{"compound": "ZnAlPSe", "space_group": "Pmm2, no. 25", "method": "r²SCAN", "E_f [eV per atom]": -0.76}
{"compound": "Y5AuSe4", "space_group": "I4/m", "method": "r2SCAN+rVV10", "E_f [eV per atom]": -1.85}
{"compound": "HAsO3", "space_group": "P2_1/c, no. 14", "method": "HSE", "E_f [eV per atom]": -1.07}
{"compound": "Sr6MnSc(BO3)6", "space_group": "P-1, no. 2", "method": "r2SCAN+U", "E_f [eV per atom]": -3.11}
{"compound": "CuPS", "space_group": "Pnma, no. 62", "method": "r2SCAN+rVV10", "E_f [eV per atom]": -0.30}
{"compound": "Ti4NbN4", "space_group": "I4/m, no. 87", "method": "GGA-PBEsol", "E_f [eV per atom]": -1.71}
{"compound": "Mo5GaC2", "space_group": "Immm, no. 71", "method": "r²SCAN", "E_f [eV per atom]": -0.03}
{"compound": "spinel CdIn2O4", "method": "r²SCAN", "E_f [eV per atom]": -1.70}
{"compound": "schafarzikite (FeSb2O4)", "method": "r2SCAN+U", "E_f [eV per atom]": -1.51}
{"compound": "Sr2CuGa3", "space_group": "Fmmm, no. 69", "method": "r²SCAN", "E_f [eV per atom]": -0.43}
{"compound": "beta-NiAs2", "method": "r²SCAN", "E_f [eV per atom]": -0.28}
{"compound": "Nb2Ru3Cd", "space_group": "P4/mmm, no. 123", "method": "r²SCAN", "E_f [eV per atom]": -0.26}
{"compound": "Cr5S8", "space_group": "C2/m", "method": "r2SCAN+rVV10", "E_f [eV per atom]": -1.00}
{"compound": "Ag3AuTe2", "space_group": "I4_132, no. 214", "method": "r2SCAN0", "E_f [eV per atom]": -0.21}
{"compound": "K2Ni3F8", "space_group": "R-3m, no. 166", "method": "r2SCAN+U", "E_f [eV per atom]": -2.52}
{"compound": "BaNiIn2", "space_group": "Cmcm", "method": "r²SCAN", "E_f [eV per atom]": -0.40}
{"compound": "KAlSi3O8", "space_group": "P-1", "method": "HSE", "E_f [eV per atom]": -2.94, "expt.": "formation enthalpy -3968.1 kJ/mol (microcline, 298 K)"}
{"compound": "Hf3GaC2", "space_group": "P63/mmc", "method": "r²SCAN", "E_f [eV per atom]": -0.95}
{"compound": "Bi2Cu5B4O14", "space_group": "P-1", "method": "r2SCAN+U", "E_f [eV per atom]": -1.69}
{"compound": "Ba2N", "space_group": "R-3m, no. 166", "method": "vdW-DF-cx", "E_f [eV per atom]": -0.59}
{"compound": "monoclinic Sr2ScSbO6", "method": "r2SCAN+rVV10", "E_f [eV per atom]": -3.04}
{"compound": "Sc2Mg3Ag3", "space_group": "P4/mmm, no. 123", "method": "r²SCAN", "E_f [eV per atom]": -0.18}
{"compound": "WSi2O6", "space_group": "C2/c, no. 15", "method": "r2SCAN+U", "E_f [eV per atom]": -2.66}
{"compound": "TiAs2-type HfSb2", "system": "spin polarisation off", "method": "r2SCAN+rVV10", "E_f [eV per atom]": -0.50}
{"compound": "ordered BeSe0.5S0.5", "space_group": "P-4m2, no. 115", "method": "HSE", "E_f [eV per atom]": -1.05}
{"compound": "Sc2InS4", "space_group": "Fd-3m, no. 227", "method": "r²SCAN", "E_f [eV per atom]": -1.71}
{"compound": "Sc3ZrN3", "space_group": "C2/m, no. 12", "method": "r²SCAN", "E_f [eV per atom]": -1.82}
{"compound": "CuMg2AlSe4", "space_group": "I-42m, no. 121", "method": "r²SCAN", "E_f [eV per atom]": -1.09}
{"compound": "Pb2OSe", "space_group": "Pmmn, no. 59", "method": "r²SCAN", "E_f [eV per atom]": -0.89}
{"compound": "Y4ZnS2", "space_group": "Cmcm", "method": "r²SCAN", "E_f [eV per atom]": -1.44}
{"compound": "IrBi2", "space_group": "P2_1/c, no. 14", "method": "r²SCAN", "E_f [eV per atom]": -0.06}
{"compound": "Cu6TaNbTe8", "space_group": "P-4m2, no. 115", "method": "r2SCAN+rVV10", "E_f [eV per atom]": -0.31}